Calculations on HfZr2TiO8 (P2, no. 3) (P2 order with 25% unlike pairs) with PBEsol+U yield an energy relative to the C222 ordering with 100% unlike pairs of 0.915 meV/atom.